Simulation summary

[HSE] TiNiSi3 [Cmmm], cell parameters taken from ZrNiSi3: calculated bandgap energy = 0.00 eV
[DFT-LDA] HgAs2 [Pna2_1]: calculated bandgap energy = 0.29 eV
[HSE] B2Al5P7 [R3m]: calculated bandgap energy = 1.80 eV
[HSE06+D3] C6H8O4 [P-1]: calculated bandgap energy = 4.83 eV
[HSE] Cu5S [C2/m] (remark: doubtful: it relaxed to a cell whose proportions differ from the given one's by over 8%): calculated bandgap energy = 0.00 eV
[M06-SX] In4B2P5Sb [P3m1]: calculated bandgap energy = 0.00 eV
[GGA-PBEsol] Y6In3O2 [I4/mmm], +2.4% (001) biaxial strain: calculated bandgap energy = 0.00 eV
[HSE] Sr4Cd5La [P4/mmm]: calculated bandgap energy = 0.00 eV
[r2SCANh] Mg2Hg6S5Se3 [P3m1]: calculated bandgap energy = 0.39 eV
[vdW-DF-cx] Ba2Ag3Se2P2 [I4/mmm]: calculated bandgap energy = 0.00 eV
[GW (G0W0@r2SCAN)] InGaAlN3 [Pmm2], Pmm2 order with 60% unlike pairs: calculated bandgap energy = 2.22 eV
[M06-SX] CrInTe4 [P2/m], -3% uniaxial strain along [010]: calculated bandgap energy = 0.00 eV
[HSEsol] Ru2TiNiAl4 [P4mm]: calculated bandgap energy = 0.00 eV
[DFT-LDA] MnIr4CuGa2 [P4/mmm] (remark: not the ground state): calculated bandgap energy = 0.00 eV
[LAK] Pt3TeSe5 [R3]: calculated bandgap energy = 0.00 eV
[HSE] ScZr4TiSi4 [P4/m]: calculated bandgap energy = 0.00 eV